{"compound": "H-terminated Si(001)-(2×1) under −3.0% in-plane strain", "system": "reaction Ge (second layer) + Si (top layer) → Ge (top layer) + Si (second layer) (direct exchange between the top two layers; the two bonded atoms swap places directly, with no adatom or vacancy to help), A = 2.22 nm² per surface cell", "method": "r²SCAN+rVV10", "change in activation barrier due to zero-point energy [eV]": -0.09, "ΔE_ZPE of the reaction [eV]": -0.01}
{"compound": "H/Si(110) at a coverage of one H on every top-layer Si atom", "system": "etch step H2O2(g) → H2O (near the surface, with no covalent bond to it) + O (on the site's own Si and its neighbour Si), with the surface's Si-Si (the named bond) parted (the first reaction of H2O2 near the Si-Si chain bond of (*Si)(*SiH)SiF2; once the site has reacted with 1 HF), simulation cell of 1.25 nm²", "method": "r²SCAN+rVV10", "ZPE correction to the activation energy from the adsorbed state [eV]": -0.03, "zero-point energy correction to the TS energy with respect to the isolated reactants [eV]": 0.01, "change in zero-point energy upon adsorption, before reaction [eV]": 0.05, "zero-point term in the energy of reaction, referenced to the separated reactants [eV]": 0.05}
{"compound": "otherwise clean GaP(001) with the (2×4) mixed-dimer reconstruction", "system": "reaction H* + H* → H2(g) (recombinative desorption) at the two atoms of one dimer (Ga-H and P-H), A = 2.36 nm² per surface cell", "method": "r²SCAN+rVV10", "remark": "the surface rearranged as it relaxed", "change in activation barrier due to zero-point energy [eV]": -0.10, "ZPE(separated products) − ZPE(initial state) [eV]": -0.13}
{"compound": "clean (001) surface of InAs in the β2(2×4) structure", "system": "reaction AsH3(g) → AsH2* + H* (dissociative adsorption) at the two atoms of one dimer (bare As and bare As), top dimer, 2.96 nm² surface cell", "method": "r²SCAN+rVV10", "remark": "the saddle may be that of another motion", "zero-point correction to the activation barrier (from an intermediate) [eV]": -0.02, "ZPE correction to the transition state energy, referenced to the separated reactants [eV]": -0.07}
{"compound": "bare (-111) surface of monoclinic HfO2", "system": "ligand transfer O* + SO2Cl2 → O-SO2Cl* + Cl*, which hands Cl to a top Hf atom (originally bonded to 6 O), surface area of 1.31 nm² per cell", "method": "r²SCAN+rVV10", "zero-point correction to the activation barrier from the adsorbed state [eV]": -0.01, "ZPE correction to the transition-state energy (vs. separated reactants) [eV]": 0.02, "ZPVE correction to the adsorption energy before reaction [eV]": 0.04}
{"compound": "a-SiO2 with 4.1 OH/nm²", "system": "etch step (*O)2Si(OH)2 + HCl(g) → (*O)2SiCl(OH) + H2O(g) (HCl replacing OH), initial Si site coordination: 4 O at 1.60/1.63/1.64/1.64 Å, A_cell = 1.45 nm²", "method": "r²SCAN+rVV10", "remark": "one patch of a glass that a learned potential made; one site of one small amorphous model; the surface is metastable, as it has a lower form", "zero-point correction to the activation barrier from the adsorbed state [eV]": 0.09, "ZPE correction to the transition-state energy (vs. separated reactants) [eV]": 0.14, "ZPVE correction to the adsorption energy before reaction [eV]": 0.05, "zero-point vibrational energy correction to the overall reaction energy, separated reactants to separated products [eV]": 0.03}
{"compound": "fluorinated anatase TiO2(101), with 5.2 terminal F and 5.2 bridging F per nm²", "system": "etch step *TiF2 + *O + HF(g) + HF(g) → *TiF2-F + *O-H + HF(g) (HF splitting its H-F bond over TiF2 and O, with a second HF as the proton's relay), simulation cell of 1.16 nm²", "method": "r²SCAN+rVV10", "ZPE correction to the activation energy from the adsorbed state [eV]": -0.08, "zero-point energy correction to the TS energy with respect to the isolated reactants [eV]": 0.08, "ΔZPE for co-adsorption of both molecules prior to reaction [eV]": 0.16, "zero-point contribution to ΔE_rxn from separated reactants to separated products [eV]": 0.13}
{"compound": "β-Si3N4(0001) with 6.0 NH2 and 6.0 NH per nm²", "system": "reaction N-H* + Ta(NtBu)(NEt2)3 → N-Ta(NtBu)(NEt2)2* + HNEt2 (first ligand exchange), 1.50 nm² cell", "method": "r²SCAN+rVV10", "zero-point energy correction to the activation energy from the adsorbed state [eV]": -0.10, "ZPE correction to the transition state energy, referenced to the separated reactants [eV]": -0.10, "change in zero-point energy on adsorption, before reaction [eV]": 0.00, "zero-point vibrational energy (ZPVE) correction to the reaction energy between separated reactants and separated products [eV]": 0.01}
{"compound": "fluorinated beta-Ga2O3(010), 11.6 F/nm²", "system": "ligand transfer F* + SnCl4 → Cl* + SnFCl3, which hands Cl to a top Ga atom (originally bonded to 3 F and 2 O), surface area of 1.37 nm² per cell", "method": "r²SCAN+rVV10", "remark": "the surface is metastable, as it has a lower form", "zero-point correction to the activation barrier from the adsorbed state [eV]": 0.00, "ZPE correction to the transition-state energy (vs. separated reactants) [eV]": 0.04, "ZPVE correction to the adsorption energy before reaction [eV]": 0.04, "zero-point vibrational energy correction to the overall reaction energy, separated reactants to separated products [eV]": 0.00}
{"compound": "clean Si(001)-(2×1) apart from the reaction site", "system": "reaction Cl* + H* → HCl(g) (recombinative desorption) at neighbouring atoms of two dimers in one row (Si-Cl and C-H), A = 2.36 nm² per surface cell", "method": "r²SCAN+rVV10", "remark": "other bonds change too; the surface rearranged as it relaxed", "change in activation barrier due to zero-point energy [eV]": -0.18}
{"compound": "α-AlF3(01-12) at its sixfold site", "system": "ligand transfer F* + SiCl4 → Cl* + SiFCl3, which hands Cl to a top Al atom (originally bonded to 6 F; already with 2 Cl in place of as many F), 1.92 nm² cell", "method": "r²SCAN+rVV10", "remark": "the saddle covers only part of the step", "zero-point correction to the activation barrier from the adsorbed state [eV]": -0.02, "ZPE correction to the transition-state energy (vs. separated reactants) [eV]": -0.02}
{"compound": "2×1-reconstructed clean Ge(001)", "system": "reaction SiH2Cl2(g) → SiHCl2* + H* (dissociative adsorption) at the two atoms of one dimer (bare Ge and bare Ge), A = 2.56 nm² per surface cell", "method": "r²SCAN+rVV10", "zero-point energy correction to the activation energy from the adsorbed state [eV]": -0.05, "ZPE correction to the transition state energy, referenced to the separated reactants [eV]": -0.04, "change in zero-point energy on adsorption, before reaction [eV]": 0.01, "change in the product's energy relative to the separated reactants on including ZPE [eV]": 0.00}
{"compound": "bare Al(111)", "system": "reaction Cl* + SiMe3* → SiMe3Cl (ligand's removal by a reducing agent's fragment; following SiMe3Cl → SiMe3* + Cl*; the grafted Si is bonded to one Al of the surface), 1.10 nm² cell", "method": "r²SCAN+rVV10", "change in activation barrier due to zero-point energy [eV]": 0.01, "ZPE(separated products) − ZPE(initial state) [eV]": 0.01}
{"compound": "Ti(0001) with 0.8×10¹⁴ cm⁻² F adsorbed on the terrace", "system": "etch step *TiF + *F → TiF2(g) (the Ti is an adatom, and takes F from the terrace), surface area of 1.19 nm² per cell", "method": "r²SCAN+rVV10", "remark": "r2SCAN+rVV10's magnetism here may be an artefact", "change in zero-point energy from initial state to transition state [eV]": -0.02}
{"compound": "clean Si(001)-2x1, one Sb in the nearest non-bonded like site of the top layer", "system": "reaction GeH4(g) → GeH3* + H* (dissociative adsorption) at the two atoms of one dimer (bare Si and bare Si), A = 2.36 nm² per surface cell", "method": "r²SCAN+rVV10", "zero-point energy correction to the activation energy from the adsorbed state [eV]": -0.02, "ZPE correction to the transition state energy, referenced to the separated reactants [eV]": 0.00, "change in zero-point energy on adsorption, before reaction [eV]": 0.03, "change in the product's energy relative to the separated reactants on including ZPE [eV]": 0.06}
{"compound": "clean Si(001)-2×1, strained by −1.5% in its plane", "system": "reaction N (adatom) + Si (top layer) → N (top layer) + Si (adatom) (an adatom's exchange into the top layer), 2.29 nm² cell", "method": "r²SCAN+rVV10", "change in activation barrier due to zero-point energy [eV]": -0.05, "ΔE_ZPE of the reaction [eV]": -0.03}
{"compound": "Si(001)-(2×1) with spectator H adatoms and a single P atom buried directly below the reaction site", "system": "reaction SiH2Cl2(g) → SiH2Cl* + Cl* (dissociative adsorption) at the two atoms of one dimer (bare Si and bare Si), A = 2.36 nm² per surface cell", "method": "r²SCAN+rVV10", "zero-point energy correction to the activation energy from the adsorbed state [eV]": -0.01, "ZPE correction to the transition state energy, referenced to the separated reactants [eV]": 0.00, "change in zero-point energy on adsorption, before reaction [eV]": 0.01, "change in the product's energy relative to the separated reactants on including ZPE [eV]": 0.02}
{"compound": "W(110) with 8.0×10¹⁴ cm⁻² F adsorbed on the terrace", "system": "etch step *WF3 + *F → WF4(g) (the W is an adatom, and takes F from the terrace), surface area of 1.13 nm² per cell", "method": "r²SCAN+rVV10", "change in zero-point energy from initial state to transition state [eV]": -0.02}
{"compound": "adsorbate-free GaN(10-10)", "system": "reaction NH3(g) → NH2* + H* (dissociative adsorption; NH2 goes to the Ga atom and H to the N atom) at two top atoms that surface each other across a trough (bare Ga and bare N), A = 1.32 nm² per surface cell", "method": "r²SCAN+rVV10", "zero-point energy correction to the activation energy from the adsorbed state [eV]": -0.14, "ZPE correction to the transition state energy, referenced to the separated reactants [eV]": -0.02, "change in zero-point energy on adsorption, before reaction [eV]": 0.12, "change in the product's energy relative to the separated reactants on including ZPE [eV]": 0.06}
{"compound": "Ru(0001) with 1.0 Cl per nm² on its terrace", "system": "etch step *RuOCl + *Cl → RuOCl2(g) (the Ru is an adatom, and takes Cl from the terrace), 1.01 nm² cell", "method": "r²SCAN+rVV10", "change in zero-point energy from initial state to transition state [eV]": -0.03}
{"compound": "bare tetragonal SrTiO3(001), TiO2-ended", "system": "etch step CH3F(g) → CH3 (on 1 O) + F (on 1 Ti) (CH3F breaking its C-F bond), 1.21 nm² cell", "method": "r²SCAN+rVV10", "zero-point correction to the activation barrier from the adsorbed state [eV]": -0.07, "ZPE correction to the transition-state energy (vs. separated reactants) [eV]": -0.02, "ZPVE correction to the adsorption energy before reaction [eV]": 0.06, "zero-point correction to ΔEr, infinitely separated reactants to product [eV]": 0.07}
{"compound": "bare In0.5Ga0.5As(110) surface", "system": "etch step *AsH2 + *AsH → *As + AsH3(g) (AsH3 forming from AsH2 and a neighbouring AsH; once the site has reacted with 3 HF), surface area of 1.46 nm² per cell", "method": "r²SCAN+rVV10", "remark": "the alloy is an ordered stand-in; the initial surface may have a lower form; the saddle covers only a later part of the step", "change in zero-point energy from initial state to transition state [eV]": -0.09}
{"compound": "hydroxylated bixbyite Y2O3(111) with 3.1 bridging OH/nm²", "system": "reaction O-H* + MoO2Cl2 → O-MoO2Cl* + HCl (first ligand exchange), A = 1.94 nm² per surface cell", "method": "r²SCAN+rVV10", "zero-point energy correction to the activation energy from the adsorbed state [eV]": -0.08, "ZPE correction to the transition state energy, referenced to the separated reactants [eV]": -0.04, "change in zero-point energy on adsorption, before reaction [eV]": 0.04, "zero-point vibrational energy (ZPVE) correction to the reaction energy between separated reactants and separated products [eV]": -0.08}
{"compound": "bare MgO(100)", "system": "etch step CH3Cl(g) → CH3 (on 1 O) + Cl (on 1 Mg) (CH3Cl breaking its C-Cl bond), 1.41 nm² cell", "method": "r²SCAN+rVV10", "ZPE correction to the activation energy from the adsorbed state [eV]": -0.03, "zero-point energy correction to the TS energy with respect to the isolated reactants [eV]": -0.02, "change in zero-point energy upon adsorption, before reaction [eV]": 0.02, "zero-point term in the energy of reaction, referenced to the separated reactants [eV]": 0.05}